ordered Hf₀.₅Ti₀.₅Cl₄ (P-1) | PBE+D3(BJ) | volume: 26.1 Å³/atom
NiAs-type CrSb | DFT (LDA) | density of states within about 0.2 eV of the Fermi level: 0.581 states/eV per atom | mean Fermi velocity: 4.464 10⁵ m/s | largest spin moment on one atom: 2.972 μB; vs expt.: ordered moment 2.7 μB (for Cr, 298 K, neutron diffraction)
ordered Hf₀.₇₅Zr₀.₂₅O₂ (P-42m), Va_Hf× defect (site 1 of 2), 24 atoms per supercell, pure elements as reference | DFT (PBE) (remark: doubtful: it includes the strain energy of another functional's geometry) | formation energy: 16.39 eV
ordered Hf₀.₇₅Ti₀.₂₅C(11-20) surface (R-3m), 6.4-Å-thick slab | DFT (LDA) | density of states within about 0.2 eV of the Fermi level: 0.252 states/eV per atom
Ni₄SiGeO₈ (F-43m) | DFT (PBE) | mean electron effective mass: 0.86 m_e
ZrTiO4, (100) film, about 8 Å thick, with Se for the outermost O | rSCAN | ionization energy: 7.37 eV
As₃N₅ (Imm2) | DFT (PBEsol) | mean electron effective mass: 0.23 m_e
HfTaNbC₃ (Imm2), Nb_Hf× defect, 30 atoms per supercell, pure elements as reference | PET-OMat-S (machine-learned potential) | formation energy: 1.09 eV
GaAl₂PAs₂ (Pm), Pᵢ× defect, 24 atoms per supercell, pure elements as reference | PET-OMat-S+D3(BJ) (machine-learned potential) | formation energy: 2.92 eV
PbSnSTe(11-20) surface (R3m), 8.8-Å-thick slab | hybrid DFT (HSE06) | calculated band gap: 1.45 eV
Pt | DFT (PBE) | density of states within about 0.2 eV of the Fermi level: 1.791 states/eV per atom | mean Fermi velocity: 4.328 10⁵ m/s
wurtzite AlN (P63mc), neutral H interstitial, 48-atom cell | DFT (PBEsol) | net spin moment of the cell: 1 μB | largest spin moment on one atom: 0.416 μB
NbMoB₄ (P6/mmm), Va_Mo× defect, 24-site supercell | DFT (PBE) | density of states within about 0.4 eV of the Fermi level: 0.322 states/eV per atom
Mg2SiO4 (Fd-3m), neutral Mg vacancy, 56-atom cell | DFT (PBE) | mean outward shift of the defect site's first shell of neighbours: 0.099 Å | largest shift of a host atom: 0.146 Å
CdInGaO4 (Imma) | DFT (r2SCAN) | volume: 12.6 Å³/atom
Co₂PtPd (Pmmm) | DFT (PBE) | bulk modulus: 196 GPa
CdTe(110) surface, 11.5-Å-thick slab | PET-MAD-S 1.6 (machine-learned potential) | surface energy: 0.29 J/m2
Mg₂CdC₃N₆ (C2/m) | DFT (PBEsol) | mean electron effective mass: 1.05 m_e
ordered Sn₀.₅Si₀.₅O₂, slab model of the (010) surface, ~9 Å slab cut parallel to the {100} planes of the tetragonal parent structure | hybrid DFT (HSE06) | electron affinity: 5.32 eV
VMoGe4 (P21/m), (100) surface, 12.6 Å film | DFT (PBEsol) | mean distance to the nearest neighbour: 2.549 Å | distance between the film's outermost nuclei: 11.58 Å | shortest distance between two atoms: 2.489 Å
Co₂ZrSi₂(100) surface (I4/mmm), 5.6-Å-thick slab | DFT (LDA) | density of states within about 0.2 eV of the Fermi level: 1.035 states/eV per atom
Sr₂TiSnO₆(100) surface (I4/m), 8.5-Å-thick slab | DFT (PBEsol) | electron affinity: 3.54 eV
NiAg(11-20) surface (P-6m2), 5.4-Å-thick slab | DFT (LDA) | work function: 4.74 eV
vacancy-ordered double perovskite Cs₂SnI₆ | revPBE | formation energy: -0.98 eV/atom